compound & space group & case & functional & result \\
\hline
monoclinic strontium monoaluminate & - & Cl substituting for O, position 2a, x/a = 0.34, y/b = 0.5, z/c = 0.33 & r2SCAN with HSE06 band edges & (+/-) transition level above the valence band 5.06 eV; (+/-) transition level below the conduction band 0.89 eV \\
W₇MoSe₁₆ & P6̄m2 & missing Se atom, Wyck. 6n, x/a = 0.5, y/b = 0.5, z/c = 0.37 & HSE06 & (0/-) acceptor level above the valence band 1.02 eV; (0/-) acceptor level below the conduction band 0.47 eV \\
defect chalcopyrite CdAl₂Te₄ & - & In substituting for Cd & r2SCAN+rVV10 with HSE06 band edges & (+/0) donor level above the valence band 1.85 eV; (+/0) donor level below the conduction band 0.72 eV; (0/-) acceptor level above the valence band 1.94 eV; (0/-) acceptor level below the conduction band 0.63 eV \\
ZnTi(BO3)2 & P21/c & Be on B's site & r2SCAN with HSE06 band edges & (0/-) acceptor level above the valence band 1.03 eV; (0/-) acceptor level below the conduction band 3.35 eV \\